First-principles data

Q: What does DFT-r2SCAN give for GaSb2Zr6 (P-62m, #189)?
A: The average Zr Bader charge is 0.96 e, the average Ga Bader charge is -1.96 e and the average Sb Bader charge is -1.89 e.